Calculated properties

r2SCAN gives Sn2Au2Ba3 [C2/m] an occupation n_5p per Ba atom of 6.0, a band center ε_5p − EF of occupied Ba states of -13.87 eV, an occupation n_5d per Au atom of 9.8, a band center ε_5d − EF of occupied Au states of -4.29 eV, an occupation n_5s per Sn atom of 1.7 and a band center ε_5s − EF of occupied Sn states of -6.83 eV.

r2SCAN predicts that InNbTi2 [P4/mmm] has a magnetization M of 0.00 μ_B/atom.

r2SCAN+rVV10 gives Ag2TeSe4 [Pbam] an occupation n_4d per Ag atom of 9.8, a band center ε_4d − EF of occupied Ag states of -4.13 eV, an occupation n_5s per Te atom of 2.0, a band center ε_5s − EF of occupied Te states of -11.72 eV, an occupation n_5p per Te atom of 3.4 and a band center ε_5p − EF of occupied Te states of -4.26 eV.

HSE06 predicts that ZnBa2As2 [Ibam] has a calculated bandgap energy of 1.17 eV.

r2SCAN+U+rVV10 gives MnPbBr6 [P-31m] a Bader volume averaged over Pb sites of 27.3 Å^3, a Bader volume averaged over Mn sites of 9.9 Å^3 and a Bader volume averaged over Br sites of 35.5 Å^3.

r2SCAN gives Ga2Ni9Fe [P4/mmm] an unscreened Drude plasma energy of 4.18 eV, a smallest eigenvalue of the unscreened plasma frequency tensor of 3.88 eV, a lowest plasmon energy of 13.15 eV, a plasmonic figure of merit −ε′/ε″ at 633 nm of 0.50, an opaque-surface solar absorptance α_sol of 31 % and a visible transmittance T_vis at a film thickness of 10 nm of 18 %.

r2SCAN predicts that Al5Sc4Ba [P4/mmm] has a Bader volume averaged over Ba sites of 27.7 Å^3, a Bader volume averaged over Sc sites of 12.9 Å^3 and a Bader volume averaged over Al sites of 27.6 Å^3.

r2SCAN+rVV10 shifted to the HSE06 gap gives In2ZnTe3Se [P1] a calculated absorption edge offset above Eg of 0.07 eV, a direct-transition absorption onset at α = 10 × 10⁴ cm⁻¹ of 2.49 eV, an absorption coefficient at 589 nm from direct transitions of 3.9 per μm and an ideal solar conversion efficiency of a 0.5 micron thick PV cell without phonon-assisted absorption of 26.7 %.

r2SCAN gives InNbSb [Fddd] a Bader volume averaged over Nb sites of 17.1 Å^3, a Bader volume averaged over In sites of 23.1 Å^3 and a Bader volume averaged over Sb sites of 27.3 Å^3.

r2SCAN gives WTa5 [C2/m] a calculated bandgap energy of 0.00 eV.

r2SCAN predicts that Sn2GaLa2 [C2/m] has a partial DOS of La 5d states at EF per eV and La atom of 0.24, a partial DOS of La 4f states at EF per eV and La atom of 0.033, a partial DOS of Ga 4s states at EF per eV and Ga atom of 0.009, a partial DOS of Ga 4p states at EF per eV and Ga atom of 0.052, a partial DOS of Sn 5s states at EF per eV and Sn atom of 0.006 and a partial DOS of Sn 5p states at EF per eV and Sn atom of 0.10.

r2SCAN gives RbThBS4 [P21/m] an average electron effective mass of 2.80 m_e.

HSE06 gives Zr4CaO9 [C2/m] a calculated smallest direct band-gap energy Eg,dir of 3.46 eV and a calculated SOC-corrected band gap of 3.46 eV.

r2SCAN predicts that YWB3 [P21/m] has an elastic stiffness C46 of 5.9 GPa.

r2SCAN+rVV10 gives Sn2Cd2AsP3 [C2] an elastic stiffness C11 of 104 GPa, an elastic stiffness C12 of 52.4 GPa, an elastic stiffness C13 of 38.1 GPa, an elastic stiffness C22 of 89.2 GPa, an elastic stiffness C23 of 52.0 GPa and an elastic stiffness C33 of 106 GPa.

r2SCAN gives TbNaSi2O6 [P2_1/c] (remark: 4f levels left out) an E above hull of 0.0 meV/atom and a density of 4.15 g/cm³.

r2SCAN predicts that AuPd6Fe [P4/mmm] (remark: metallic, and in good metals electrons carry most of the heat) has a bulk/shear modulus ratio of 3.23, a compressional wave velocity of 4.54 km s⁻¹, a shear-wave speed cs of 2.13 km s⁻¹, an average speed of sound of 2.39 km s⁻¹, a Debye temperature θD of 289 K and a κ_min of 0.81 W/(m K).

r2SCAN gives CuPbNaF6 [P312] a volume per atom of 14.5 A^3/atom.

r2SCAN+rVV10 predicts that C5H3ClCuN2O2 [Pc] has a magnetization M of 0.00 μ_B/atom.

r2SCAN+rVV10 gives In2TeS2 [I4_1md] a main component Vzz of the EFG tensor at S of -4.14 ×10²¹ V/m², an asymmetry parameter of the electric field gradient at S of 0.30, a S quadrupolar coupling constant CQ (absolute value) of 6.95 MHz and a highest nuclear quadrupole resonance frequency of sulfur of 3.53 MHz.

r2SCAN shifted to the HSE06 gap predicts that RbAtF2 [R-3m] has a refractive index extrapolated to infinite wavelength of 1.62, a high-frequency dielectric constant of 2.64, a refractive index at 589 nm of 1.65, a zero-frequency electronic birefringence Δn(0) of 0.156, a birefringence at 589 nm of 0.166 and a Vd of 30.

r2SCAN predicts that Au4Sc [I4/m] has a mean atoms-in-molecules (AIM) charge on Sc of 1.72 e and a mean atoms-in-molecules (AIM) charge on Au of -0.43 e.

r2SCAN+rVV10 predicts that MgRaS2 [Pmmn] has an a-axis electron effective mass of 0.33 m_e, a me* along b of 0.47 m_e and a conduction-band effective mass along c of 0.80 m_e.

r2SCAN gives Al5GaZn2 [Cmcm] a mean atoms-in-molecules (AIM) charge on Zn of -0.45 e, a mean atoms-in-molecules (AIM) charge on Ga of -0.76 e and a mean atoms-in-molecules (AIM) charge on Al of 0.33 e.